{"compound": "amorphous InGaZnO₄ with a low mass density of 5.24 g cm⁻³", "system": "O atom (bonded to 3 In and 1 Zn; 3.84 Å from the defect) at an O vacancy (charge 0; the missing O was bonded to 1 In, 1 Ga and 1 Zn; nearest metals Zn at 1.7 Å, In at 1.7 Å, Ga at 2.8 Å, In at 3.1 Å and Ga at 3.3 Å)", "method": "r2SCAN", "remark": "not checked against measurements; a learned potential made the glass; with the core hole its sign may differ", "initial-state O 1s core-level binding energy shift relative to the O average in the defect-free film [eV]": -0.19, "initial-state O 1s core-level shift (CLS) from the same atom's binding energy in the pristine structure [eV]": -0.18}